PBEsol gives intermetallic YAgCuPb (space group F$\bar{4}$3m, no. 216) a density of states within about 0.2 eV of the Fermi level of 0.335 states/eV per atom and a mean Fermi velocity of 8.482 10⁵ m/s.
PBEsol gives intermetallic SrFe$_2$Ga$_5$ (space group Immm, no. 71) a density of states within about 0.2 eV of the Fermi level of 0.737 states/eV per atom, a spin polarisation near the Fermi level of -27.76 %, a shear modulus (Hill average) of 35.57 GPa, a Young's modulus (Hill average) of 91.31 GPa, a largest spin moment on one atom of 1.053 μB and a Poisson's ratio (Hill average) of 0.283.
r²SCAN predicts that intermetallic LiMgPtBi (space group F$\bar{4}$3m, no. 216) has a density of states within about 0.2 eV of the Fermi level of 0.166 states/eV per atom, a mean Fermi velocity of 7.023 10⁵ m/s, a shear modulus (Hill average) of 20.65 GPa, a Young's modulus (Hill average) of 57.19 GPa, an elastic constant C11 of 95.85 GPa and an elastic constant C12 of 75.84 GPa.
PBEsol gives ZrGe (space group Pnma) a density of states within about 0.2 eV of the Fermi level of 0.236 states/eV per atom, a shear modulus (Hill average) of 79.73 GPa, a Young's modulus (Hill average) of 200.5 GPa, a Poisson's ratio (Hill average) of 0.257, a longitudinal speed of sound in a polycrystal of 5.730 km/s and a transverse speed of sound in a polycrystal of 3.276 km/s.
PBEsol predicts that Ti$_6$Cd$_2$C (titanium cadmium carbide) (space group Fm$\bar{3}$m, no. 225) (in the Ti$_6$Al$_2$C lattice) has a density of states within about 0.2 eV of the Fermi level of 1.353 states/eV per atom.
WC predicts that Mn2Mo2Cr3Ru (space group Pmmm) (remark: doubtful) has a density of states within about 0.2 eV of the Fermi level of 0.939 states/eV per atom, a spin polarisation near the Fermi level of 52.37 % and a largest spin moment on one atom of 2.824 μB.
r²SCAN predicts that MnFeF$_6$ (manganese iron fluoride) (space group R$\bar{3}$, no. 148) (in the MnNiF$_6$ lattice) has a density of states within about 0.2 eV of the Fermi level of 0.436 states/eV per atom, a spin polarisation near the Fermi level of 98.47 % and a largest spin moment on one atom of 4.130 μB.
HSE06 gives Ti$_2$S (titanium sulfide) (space group P6$_3$/mmc, no. 194) (in the Ti$_2$Se lattice) a density of states within about 0.2 eV of the Fermi level of 0.518 states/eV per atom, a shear modulus (Hill average) of 53.82 GPa, a Young's modulus (Hill average) of 136.7 GPa, an elastic constant C11 of 143.2 GPa, an elastic constant C12 of 91.36 GPa and an elastic constant C13 of 45.80 GPa.